Calculated properties

## CH₂C(O)CHC(O)O* + O* → CHC(O)CHC(O)O* + OH* on Pt(111)
harmonic transition-state theory on optB88-vdW//rev-vdW-DF2 results
remark: the same calculation in rev-vdW-DF2 missed its lab check on barriers
log10 of the forward rate constant in site⁻¹ s⁻¹ at 200 °C and unit coverages: -2.7
log10 of the forward rate constant in site⁻¹ s⁻¹ at 300 °C and unit coverages: 0.0
log10 of the forward rate constant in site⁻¹ s⁻¹ at 400 °C and unit coverages: 2.0
log10 of the site-normalized backward rate constant in s⁻¹ at unit coverages, 300 °C: 3.0

## gas-phase metathesis reaction Rh(C5HF6O2)(CO)₂ + AlH(CH₃)₂ ⟶ RhH(CO)₂ + Al(C5HF6O2)(CH₃)₂, hfac: hexafluoroacetylacetonate
transition-state theory with Eckart tunneling on PBE0-D3(BJ)//ωB97X-D3(BJ) results
remark: not checked against measurements; overstated, as the saddle lies below the reactants
log10 of the bimolecular rate constant in cm³/(molecule·s) at 100 °C (high-pressure limit): -12.2
log10 of the bimolecular rate constant in cm³/(molecule·s) at 200 °C (high-pressure limit): -12.8
log10 of the bimolecular rate constant in cm³/(molecule·s) at 300 °C (high-pressure limit): -13.2
log10 of the bimolecular rate constant in cm³/(molecule·s) at 400 °C (high-pressure limit): -13.5

## initial complex formed between MoI₄ and H₂O₂ in the gas phase before protolytic cleavage to Mo(OOH)I₃ and HI, triplet state
ωB97X-D3(BJ) results
entropy minus the summed entropies of the isolated reactants, all at 1 bar and 298 K: -146.3 J/(mol K)
Hirshfeld fragment charge (first reactant): -0.09 e
net unpaired spin population on the atoms from the first reactant: 1.97

## near-interfacial V_O defect with one N atom added, a-SiO₂ on a-InGaZnO₄, d_int = 0.8 Å (in a-InGaZnO₄, from interface #1)
r2SCAN results
remark: one site in one model; includes a wider rearrangement of the stack; not checked against measurements
E_bind of N (isolated-atom reference, positive = stable against loss of the atom), same charge +1 with and without the atom: 4.33 eV

## SiHI2 adsorbed on Ru/Si-terminated CsCl-type RuSi(110) precovered with 6.2 CO per nm², surface cell area 0.97 nm²
RPBE//rev-vdW-DF2 results
remark: the same calculation in rev-vdW-DF2 missed its lab check on clean surfaces
formation energy relative to HI(g), SiH₄(g) and H₂(g): -0.82 eV
ΔE_ads relative to the clean surface (positive = weaker adsorption): 1.33 eV

## solid Al2(C9H14N2)2(Me)2 (C9H14N2 has SMILES CC(C)(C)[N-]Cc1ccc[n-]1), crystalline molecular solid, C2/c symmetry, primitive-cell Z = 4
rev-vdW-DF2 results
mean Al-N bond length: 1.942 Å
mean Al-C bond length: 1.967 Å
smallest intermolecular C–H separation: 2.53 Å
shortest intermolecular hydrogen–hydrogen contact distance: 2.04 Å
shortest intermolecular carbon–carbon contact distance: 3.46 Å

## a bilayer of WSSe (S-W-Se from the bottom) on WSSe (Se-W-S from the bottom) in AbA BcB stacking, at +2% biaxial strain, sites lettered from the bottom, anions in capitals
optB86b-vdW results
remark: not checked against measurements; sensitive to the choice of valence shells
distance from the top atomic plane of the lower layer to the bottom atomic plane of the upper layer: 3.003 Å

## gaseous RhH(PF3)3
ωB97X-D3(BJ) results
total dipole moment: 0.25 D